First-principles data

With DFT-LDA, we obtain for Fe5Ni (space group Cmmm) a net magnetization of 2.33 μ_B/atom. With DFT (PBE), we obtain for a (11-20)-oriented surface of rhombohedral MgNiO<sub>2</sub> (space group R-3m, rhombohedral) (6.0 Å film) a net magnetization of 0.47 μ_B/atom. With DFT (PBE), we obtain for trigonal Ti<sub>4</sub>MoW<sub>3</sub>C<sub>4</sub>N<sub>4</sub> (space group P3m1, trigonal) a net magnetization of 0.21 μ_B/atom. With vdW-DF2, we obtain for orthorhombic Mo<sub>2</sub>Fe (space group Fmmm, orthorhombic) a net magnetization of 0.72 μ_B/atom. With DFT-LDA, we obtain for the (110) surface of FeAl (space group Pm-3m) (10.3 Å film) a net magnetization of 0.55 μ_B/atom. Calculations on the (110) surface of MnZn (space group Pm-3m) (10.4 Å film) with DFT (PBEsol) yield a net magnetization of 1.57 μ_B/atom. Calculations on monoclinic VPt<sub>2</sub>Se<sub>6</sub> (space group C2/m, monoclinic) with r2SCAN+rVV10 (remark: doubtful: the cell's symmetry or starting geometry may have kept it from a lower structure) yield a net magnetization of 0.18 μ_B/atom. Calculations on a slab model of the (101) surface of BaMn<sub>2</sub>P<sub>2</sub> (about 11 Å thick, with As for the outermost P) with DFT (PBE) yield a net magnetization of 0.78 μ_B/atom. With BLYP, we obtain for the (010) surface of FeNiB2 (space group Amm2) (7.0 Å film) a net magnetization of 0.26 μ_B/atom. Calculations on the (001) surface of B20 MnSi (space group P213) (4.5 Å film) with DFT-LDA yield a net magnetization of 1.00 μ_B/atom. With rev-vdW-DF2, we obtain for a 2D form of 1T-chromium ditelluride (5 layers) a net magnetization of 0.81 μ_B/atom. Calculations on the (110) surface of B2 CoFe (space group Pm-3m) (5.9 Å film) with DFT (PBEsol) yield a net magnetization of 2.22 μ_B/atom. With DFT-LDA, we obtain for orthorhombic CrFeTe<sub>2</sub> (space group Imm2, orthorhombic) a net magnetization of 1.45 μ_B/atom. Calculations on a slab model of the (11-20) surface of Ce<sub>2</sub>NAs (about 8 Å thick (on the ordered crystal's own axes), with Y for the outermost Ce) with DFT (PBEsol) yield a net magnetization of 0.17 μ_B/atom. Calculations on the (010) surface of MnFe3 (space group Cmmm) (7.9 Å film) with DFT (PBEsol) (remark: doubtful) yield a net magnetization of 1.63 μ_B/atom. With DFT (PBEsol), we obtain for orthorhombic AlRhCo<sub>2</sub> (space group Pmmm, orthorhombic) a net magnetization of 0.61 μ_B/atom. With DFT (PBE), we obtain for a (001)-oriented surface of orthorhombic CePtSi<sub>2</sub> (space group Cmcm, orthorhombic) (6.4 Å film) a net magnetization of 0.16 μ_B/atom. Calculations on a 2D form of Ge<sub>2</sub>CrMoTe<sub>6</sub> with MS2 yield a net magnetization of 0.60 μ_B/atom. Experimentally, Fe0.8Ni0.2 (alloy) has a saturation moment per atom of 2.22 μB. With DFT (PBE), we obtain for tetragonal Fe<sub>4</sub>Ni (space group I4/m, tetragonal) a net magnetization of 2.22 μ_B/atom. Calculations on a slab model of the (100) surface of Fe<sub>2</sub>Ni<sub>3</sub> (about 7 Å thick ({211} on the underlying cubic axes)) with DFT (PBE) yield a net magnetization of 1.54 μ_B/atom. With DFT (PBEsol), we obtain for a (110)-oriented surface of tetrataenite (NiFe) (7.0 Å film) a net magnetization of 1.67 μ_B/atom. With r2SCAN meta-GGA, we obtain for a (100)-oriented surface of tetragonal CaCo<sub>2</sub>P<sub>2</sub> (space group I4/mmm, tetragonal) (7.6 Å film) a net magnetization of 0.00 μ_B/atom. With r2SCAN meta-GGA, we obtain for a (001)-oriented surface of monoclinic Co<sub>3</sub>Ni<sub>2</sub> (space group C2/m, monoclinic) (11.6 Å film) a net magnetization of 1.39 μ_B/atom. With DFT-LDA, we obtain for a slab model of the (110) surface of CeTe (cerium monotelluride) (about 8 Å thick, with La for the outermost Ce) a net magnetization of 0.25 μ_B/atom.